{"compound": "unmodified ZrO₂(-111) in the monoclinic phase", "system": "ordered monolayer of the carboxylic acid C12H24O3 (R-COOH → RCOO* + H*, R = 11-hydroxyundecyl, H* on a surface anion)", "method": "r2SCAN+rVV10 on rev-vdW-DF2 geometries", "remark": "not checked against measurements; a small difference, which magnifies errors", "differential reaction energy per molecule from 2.25 to 4.51 molecules/nm² (negative = favorable) [eV]": -2.8}